DFT results

r2SCAN+rVV10 gives Cu4 cluster adsorbed on clean AlN(10-10) (unreacted adsorbed state) (remark: this method missed its lab check; the flat form isn't level) an energy of the heaped or upright form less the flat-lying form of 0.56 eV. transition-state theory on HSE06-D3(BJ)//r2SCAN+rVV10 predicts that (dimethylamino)trimethylsilane adsorbed on β-Si<sub>3</sub>N<sub>4</sub>(0001) terminated with 6.0 Cl/nm² and 6.0 NH/nm² (1.50 nm² periodic slab, gas held at 10 Pa) (remark: not checked against measurements) has a log10 of the fractional coverage of physisorbed or chemisorbed intact molecules in equilibrium with the gas at 250 °C, not counting reactions of -8.4. r2SCAN+rVV10 predicts that a vacuum-separated ZrO<sub>2</sub> (110) slab containing 6 cation planes and constructed from the tetragonal structure (space group P42/nmc) (top and bottom surfaces each with 1 H<sub>2</sub>O added per 26 Å², Miller indices of the 3.6 × 3.6 × 5.2 Å cell) (remark: this method missed its lab check; it may have no barrier to the lower form; only metastable) has a surface formation energy (mean of both faces, relative to the crystal and free H2O at 0 K) of 0.9 J/m2 and a reaction energy per H<sub>2</sub>O taken up by the bare film (negative if exothermic) of -1.982 eV. r2SCAN predicts that interstitial O in amorphous InGaZnO4 of low density (4.75 g/cm³) (charge -2, as an oxide ion, with O bonded to Zn at 2.01 Å, In at 2.16 Å, Zn at 2.17 Å, In at 2.26 Å) (remark: a learned potential made the glass) has an ω<sub>max</sub> of the defect (harmonic, host fixed) of 529 1/cm and a Bader charge q<sub>Bader</sub> of that O of -1.28 e. a mean-field microkinetic model on optB88-vdW//rev-vdW-DF2 (worse than guessing on published processes) gives Ir-on-Ir(111) thermal ALD with Ir[MeC(NMe)2](CO)<sub>2</sub> and N<sub>2</sub>H<sub>4</sub> half-cycles (doses: 10 Pa for 2 s then 100 Pa for 10 s, with 5 s purges, Me-amd: N,N'-dimethylacetamidinate) (remark: this model missed its lab check; the model has no sink for the precursor's carbon, so any that stays limits growth; no sign that the precursor is stable; near this end, growth that counts as self-limited may still rise with the dose) an upper temperature limit of the ALD window (scanned from 50 to 400 °C) of 275 °C. ωB97X-D3(BJ) predicts that gaseous TaF3(OH)⁺ (singlet, cation of: trifluoro(hydroxo)tantalum) has a Hirshfeld charge on Ta of 1.31 e, a charge on each fluorine atom by Hirshfeld partitioning of -0.12 e and a Hirshfeld charge on the hydroxyl group of 0.05 e. r2SCAN gives Al<sub>0.75</sub>Sc<sub>0.25</sub>N, layered hexagonal, buckling suppressed by constraint, La dopant on 16.7% of cation sites (epitaxially strained to the (0001) plane of the wurtzite phase at +1% biaxial strain, single Al<sub>28</sub>Sc<sub>12</sub>La<sub>8</sub>N<sub>48</sub> SQS) (remark: not checked against measurements) a lattice parameter a of 3.403 Å and a lattice constant c of 4.913 Å. PBEsol on HSE06 geometries predicts that the In<sub>Hf</sub> defect in monoclinic HfO<sub>2</sub> [P2<sub>1</sub>/c, No. 14] (charge +1, spin 1, about C1 symmetry, nucleus: In with 7 O at 2.08 to 2.50 Å, part of the defect, 2.21 Å from the atom with the most spin) (remark: a lower, rearranged state exists; the sign means little, as η is near 1) has an e²Qq/h of ¹¹⁵In of 124 MHz. ωB97X-D3(BJ) gives the transition state for the oxidative addition reaction RhCl(PF₃) + HCl → RhHCl₂(PF₃) in the gas phase (via the spin-triplet route) an interatomic distance R(Cl-H) of the cleaving bond of 1.75 Å, a MBO of the breaking Cl–H bond of 0.30, a length of the developing rhodium–chlorine bond of 2.33 Å, a Mayer bond order (MBO) of the Rh–Cl bond being formed of 0.76, a length of the developing rhodium–hydrogen bond of 1.56 Å and a Mayer bond order (MBO) of the Rh–H bond being formed of 0.65. PBEsol predicts that P at the Ir(111)‖3C-SiC(111) coincidence interface, SiC being Si-terminated (0.77 nm² of interface per solute atom, surface cell ratio 4:3, relative rotation 30°, residual SiC strain 1.9% / 1.9%) (remark: not checked against measurements; an idealized interface, with no sites tried inside the SiC) has a ΔE<sub>seg</sub> for the most stable segregation site, bulk Ir substitutional reference (negative = attractive) of -1.15 eV. PBEsol gives the CsCl-type RuAl(110) / 7 atomic planes of N-terminated rock-salt TiN(111) / CsCl-type RuAl(110) junction (listed from the bottom up, matched at 6:10:6 surface cells, strained by up to 1.6%, each crystal's close-packed rows turned from the last one's by 19° then 19°) (remark: the same calculation in r2SCAN missed its lab check; an idealized interface) a work of adhesion between the TiN and the upper RuAl of 3.34 J/m2. HSE06 predicts that the O<sub>i</sub> defect in c-BP (charge-neutral) (remark: from a small supercell, whose images affect the defect strongly) has a smallest eigenvalue of the on-site force-constant matrix of O of 2.8 eV/Å², an intermediate principal on-site spring constant k<sub>mid</sub> of oxygen of 6.8 eV/Å² and an on-site force constant of O along the stiffest direction of 80.6 eV/Å².